Calculated properties

Compound	Space group	System	Method	Remark	Result
bixbyite In2O3	Ia-3	Mg on In's site next to N on O's site, charge +1, spin 1/2, on the In site with 6 O at a mean 2.19 Å, about C1 symmetry, nucleus: N with 1 O at 1.37 Å, 2 In at 2.27 to 2.29 Å and 1 Mg at 2.34 Å, part of the defect and with the most spin	PBEsol on HSE06 geometries	-	isotropic part of the nitrogen-14 hyperfine tensor 19.0 MHz; dipolar hyperfine coupling T of ¹⁴N (A∥ = A_iso + 2T) 30.7 MHz; quadrupolar coupling constant CQ for nitrogen-14 -5.07 MHz; net unpaired spin inside the atomic Voronoi polyhedron 0.613 electrons
2H-aluminum nitride	-	sodium-for-aluminum substitution, charge -1, spin 1/2, about Cs symmetry, nucleus: N with 3 Al at 1.80 to 1.82 Å and 1 Na at 2.17 Å, 3.61 Å from the atom with the most spin, mean of 2 alike	PBEsol on HSE06 geometries	-	isotropic part of the nitrogen-14 hyperfine tensor 1.15 MHz; dipolar hyperfine coupling T of ¹⁴N (A∥ = A_iso + 2T) 3.27 MHz; quadrupolar coupling constant CQ for nitrogen-14 -0.36 MHz; net unpaired spin inside the atomic Voronoi polyhedron 0.070 electrons
cubic yttrium oxide	-	nitrogen-vacancy pair (N_{O}–V_{O}), charge 0, spin 1/2, about C1 symmetry, nucleus: N with 4 Y at 2.20 to 2.28 Å, part of the defect, 4.51 Å from the atom with the most spin	r2SCAN on HSE06 geometries	in a test radical the isotropic part was over 25% off the all-electron value	isotropic part of the nitrogen-14 hyperfine tensor 4.42 MHz; dipolar hyperfine coupling T of ¹⁴N (A∥ = A_iso + 2T) 1.35 MHz
wurtzite gallium nitride	P6₃mc, No. 186	lithium-oxygen pair (Li_{Ga}–O_{N}), charge 0, spin 1/2, about Cs symmetry, nucleus: N with 3 Ga at 1.94 Å, with the most spin	DD-PBE0 on HSE06 geometries	-	isotropic part of the nitrogen-14 hyperfine tensor 25.7 MHz; dipolar hyperfine coupling T of ¹⁴N (A∥ = A_iso + 2T) 34.8 MHz; quadrupolar coupling constant CQ for nitrogen-14 4.07 MHz; net unpaired spin inside the atomic Voronoi polyhedron 0.746 electrons
sinoite (disilicon dinitride oxide)	-	cobalt-for-silicon substitution, charge 0, spin 5/2, about C1 symmetry, nucleus: N with 2 Si at 1.72 Å and 1 Co at 1.81 Å, 1.81 Å from the atom with the most spin	r2SCAN on HSE06 geometries	in a test radical the isotropic part was over 25% off the all-electron value	isotropic part of the nitrogen-14 hyperfine tensor 9.77 MHz; dipolar hyperfine coupling T of ¹⁴N (A∥ = A_iso + 2T) -2.07 MHz
beta-silicon nitride	-	rhodium-for-silicon substitution, charge 0, spin 1/2, about Cs symmetry, nucleus: N with 2 Si at 1.71 to 1.72 Å and 1 Rh at 1.84 Å, 1.84 Å from the atom with the most spin	r2SCAN on HSE06 geometries	in a test radical the isotropic part was over 25% off the all-electron value	isotropic part of the nitrogen-14 hyperfine tensor 16.4 MHz; dipolar hyperfine coupling T of ¹⁴N (A∥ = A_iso + 2T) 6.49 MHz
h-BN	P63/mmc	Al on B's site next to B on N's site, at the measured lattice, charge +1, spin 1/2, about Cs symmetry, nucleus: N with 3 B at 1.45 to 1.47 Å, 2.41 Å from the atom with the most spin, mean of 2 alike	PBEsol on HSE06 geometries	-	isotropic part of the nitrogen-14 hyperfine tensor 1.43 MHz; dipolar hyperfine coupling T of ¹⁴N (A∥ = A_iso + 2T) 1.69 MHz; quadrupolar coupling constant CQ for nitrogen-14 -0.25 MHz; net unpaired spin inside the atomic Voronoi polyhedron 0.029 electrons
monoclinic hafnium oxide	-	barium-nitrogen pair (Ba_{Hf}–N_{O}), charge +2, spin 1/2, on the O site with 3 Hf at a mean 2.08 Å, about C1 symmetry, nucleus: N with 2 O at 1.34 to 1.36 Å, 2 Hf at 2.26 to 2.67 Å and 1 Ba at 2.85 Å, part of the defect and with the most spin	DD-PBE0 on HSE06 geometries	-	isotropic part of the nitrogen-14 hyperfine tensor 47.2 MHz; dipolar hyperfine coupling T of ¹⁴N (A∥ = A_iso + 2T) 38.7 MHz; quadrupolar coupling constant CQ for nitrogen-14 5.19 MHz; net unpaired spin inside the atomic Voronoi polyhedron 0.618 electrons
theta-alumina	C2/m, No. 12	nitrogen-hydrogen pair (N_{O}–Hᵢ), charge +1, spin 1/2, on the O site with 3 Al at a mean 1.79 Å, about C1 symmetry, nucleus: N with 3 Al at 1.82 to 1.91 Å, part of the defect and with the most spin	hybrid DFT (HSE06)	this charge is never the stable one	isotropic part of the nitrogen-14 hyperfine tensor 24.4 MHz; dipolar hyperfine coupling T of ¹⁴N (A∥ = A_iso + 2T) 39.9 MHz; quadrupolar coupling constant CQ for nitrogen-14 5.56 MHz; asymmetry parameter η 0.13; net unpaired spin inside the atomic Voronoi polyhedron 0.853 electrons; Ns↑ − Ns↓ in the atom's PAW sphere 0.020 electrons
beta-gallium oxide	C2/m, No. 12	lithium-nitrogen pair (Li_{Ga}–N_{O}), charge 0, spin 1/2, on the O site with 3 Ga at a mean 1.91 Å and the Ga site with 6 O at a mean 2.00 Å, about C1 symmetry, nucleus: N with 1 O at 1.36 Å and 2 Ga at 1.94 to 2.11 Å, part of the defect and with the most spin	r2SCAN on HSE06 geometries	in a test radical the isotropic part was over 25% off the all-electron value	isotropic part of the nitrogen-14 hyperfine tensor 59.5 MHz; dipolar hyperfine coupling T of ¹⁴N (A∥ = A_iso + 2T) 38.5 MHz
HZO	Pc, No. 7	gallium-nitrogen pair (Ga_{Hf}–N_{O}), polar orthorhombic phase, Hf and Zr in alternate (001) planes, charge +3, spin 1/2, on the O site with 1 Hf and 2 Zr at a mean 2.11 Å, about C1 symmetry, nucleus: N with 2 O at 1.30 to 1.35 Å and 1 Ga at 1.93 Å, part of the defect and with the most spin	hybrid DFT (HSE06)	-	isotropic part of the nitrogen-14 hyperfine tensor 44.1 MHz; dipolar hyperfine coupling T of ¹⁴N (A∥ = A_iso + 2T) 32.8 MHz; quadrupolar coupling constant CQ for nitrogen-14 4.60 MHz; asymmetry parameter η 0.33; net unpaired spin inside the atomic Voronoi polyhedron 0.537 electrons; Ns↑ − Ns↓ in the atom's PAW sphere 0.021 electrons
monoclinic ZrO2	P21/c	N on O's site next to Y on Zr's site, charge +1, spin 1/2, on the O site with 3 Zr at a mean 2.09 Å, about C1 symmetry, nucleus: N with 1 O at 1.38 Å, 2 Zr at 2.17 to 2.28 Å and 1 Y at 3.02 Å, part of the defect and with the most spin	PBEsol on HSE06 geometries	-	isotropic part of the nitrogen-14 hyperfine tensor 20.3 MHz; dipolar hyperfine coupling T of ¹⁴N (A∥ = A_iso + 2T) 35.2 MHz; quadrupolar coupling constant CQ for nitrogen-14 -6.29 MHz; net unpaired spin inside the atomic Voronoi polyhedron 0.697 electrons
rutile SnO2	P42/mnm	N on O's site next to N on O's site, charge 0, spin 1, about C2h symmetry, nucleus: N with 3 Sn at 2.10 to 2.11 Å, part of the defect and with the most spin, mean of 2 alike	hybrid DFT (HSE06)	-	isotropic part of the nitrogen-14 hyperfine tensor 15.4 MHz; dipolar hyperfine coupling T of ¹⁴N (A∥ = A_iso + 2T) 20.7 MHz; quadrupolar coupling constant CQ for nitrogen-14 4.35 MHz; asymmetry parameter η 0.11; net unpaired spin inside the atomic Voronoi polyhedron 0.938 electrons; Ns↑ − Ns↓ in the atom's PAW sphere 0.023 electrons
magnesium oxide	Fm-3m, No. 225	fluorine-nitrogen pair (F_{O}–N_{O}), charge +1, spin 1/2, about C2 symmetry, nucleus: N with 6 Mg at 2.10 to 2.17 Å, part of the defect and with the most spin	PBEsol on HSE06 geometries	-	isotropic part of the nitrogen-14 hyperfine tensor 11.5 MHz; dipolar hyperfine coupling T of ¹⁴N (A∥ = A_iso + 2T) 31.1 MHz; quadrupolar coupling constant CQ for nitrogen-14 6.00 MHz; net unpaired spin inside the atomic Voronoi polyhedron 0.690 electrons